First-principles data

Compound  Space group  Method  Remark  Cell volume per atom [Å3/atom]
ZnCo$_2$Sc$_3$  P4/mmm, #123  r2SCAN  not the ground state; doubtful  16.1